Simulation summary

DFT-HSE06 gives Mg_{Hf} in monoclinic HfO2 [P2_1/c] (charge -1, spin 1/2, about C1 symmetry, nucleus: Hf with 7 O at 2.04 to 2.23 Å, 2.23 Å from the atom with the most spin) (remark: this charge is never the stable one; the isotropic part lacks core polarization) a ¹⁷⁷Hf isotropic hyperfine parameter a_iso of -16.0 MHz and a ¹⁷⁷Hf anisotropic hyperfine parameter b (A∥ = a + 2b) of -0.72 MHz.
DD-PBE0 on HSE06 geometries gives a nearest-neighbor Hf_{In}–O_{i} pair in InGaZnO4 [P2/m] (Ga and Zn ordered in rows, charge 0, spin 1/2, on the In site with 6 O at a mean 2.19 Å, about Cs symmetry, nucleus: Hf with 7 O at 2.08 to 2.19 Å, part of the defect, 2.08 Å from the atom with the most spin) (remark: this charge is never the stable one; the isotropic part lacks core polarization) a ¹⁷⁷Hf isotropic hyperfine parameter a_iso of -28.8 MHz and a ¹⁷⁷Hf anisotropic hyperfine parameter b (A∥ = a + 2b) of -0.94 MHz.
DFT-HSE06 predicts that a nearest-neighbor C_{O}–V_{O} pair in HfZrO4 [Pc] (polar orthorhombic phase, Hf and Zr in alternate (001) planes, charge +3, spin 1/2, on the O site with 1 Hf and 2 Zr at a mean 2.11 Å and the O site with 2 Hf and 1 Zr at a mean 2.11 Å, about C1 symmetry, nucleus: Hf with 5 O at 2.05 to 2.11 Å and 1 C at 2.19 Å, 2.19 Å from the atom with the most spin) (remark: the isotropic part lacks core polarization) has a ¹⁷⁷Hf isotropic hyperfine parameter a_iso of 124 MHz and a ¹⁷⁷Hf anisotropic hyperfine parameter b (A∥ = a + 2b) of 14.4 MHz.
PBEsol on HSE06 geometries gives V_{Hf} in zircon-type HfSiO4 (charge -3, spin 1/2, about Cs symmetry, nucleus: Hf with 8 O at 2.08 to 2.30 Å, 4.23 Å from the atom with the most spin) (remark: this charge is never the stable one; the isotropic part lacks core polarization) a ¹⁷⁷Hf isotropic hyperfine parameter a_iso of -1.37 MHz and a ¹⁷⁷Hf anisotropic hyperfine parameter b (A∥ = a + 2b) of 0.14 MHz.